Simulation summary

Task: estimate the HSEsol result for NaZnI3 (C2/m).
Answer: computed smallest direct gap 3.498 eV and median energy of the optical transitions 7.210 eV

Task: estimate the r²SCAN0 result for PbMg2Se2Te (P3m1).
Answer: computed smallest direct gap 2.976 eV

Task: estimate the DFT (r2SCAN) result for CoRu$_{2}$ (Cmcm).
Answer: volume 12.4 Å³/atom

Experimentally, unstrained Cu2ZnSiTe4 (stannite, I-42m) has a density of 5.77 g/cm³ (300 K, X-ray). Experimentally, unstrained Cu2ZnSiTe4 (tetragonal, I-42m) has a = 5.98, c = 11.78 Å.
Task: estimate the hybrid DFT (HSE06) result for stannite Cu$_{2}$ZnSiTe$_{4}$ (-1.5% (110) biaxial strain).
Answer: lattice constant a 5.977 Å, lattice constant c 11.80 Å, density 5.761 g/cm³, mean distance to the nearest neighbour 2.552 Å, shortest distance from Te to its first shell of neighbours 2.526 Å and longest distance from Te to its first shell of neighbours 2.684 Å

Task: estimate the HSE06+D3 result for TlGaSSe (P63mc).
Answer: volume 26.2 Å³/atom

Task: estimate the HSEsol result for a sheet of SnInBiTe4.
Answer: computed band gap 0.57 eV

Task: estimate the DFT (r2SCAN) result for Hg$_{3}$ZnS$_{4}$ (Amm2) (Ima2 ordered phase).
Answer: energy relative to the P-43m order 12.58 meV/atom

Task: estimate the r²SCAN+rVV10 result for GeSbF$_{5}$ (P1) (remark: doubtful).
Answer: electron effective mass 1.38 m_e